SbRh3 (Pm-3m), -1.2% biaxial strain in the (001) plane by PET-OMat-S (machine-learned potential) -> strain energy E_s 4.802 meV/atom, mean biaxial stress (tension positive) -4.222 GPa
HgZnCdSe3 (Cc, no. 9), -1% strain applied along the [010] axis by r2SCAN -> strain energy E_s 0.446 meV/atom, uniaxial stress (tension positive) -0.532 GPa
BeZn3Te4 (P-4m2, no. 115), (100) in-plane biaxial strain of +2.4%, no out-of-plane cell relaxation by SevenNet-l3i5 (machine-learned potential) -> strain energy E_s 10.51 meV/atom, mean biaxial stress (tension positive) 2.394 GPa
MgAg2SnSe4 (I-42m), -0.5% biaxial strain in the (100) plane by SevenNet-l3i5+D3(BJ) (machine-learned potential) -> strain energy E_s 0.125 meV/atom, mean biaxial stress (tension positive) -0.148 GPa